Simulation summary

compound	space group	method	remark	energy of mixing from HfB2 and NbB2 in the P6/mmm structure [meV/atom]
HfNbB4	Pmmm	LAK	doubtful: it includes the strain energy of another functional's geometry	-3.551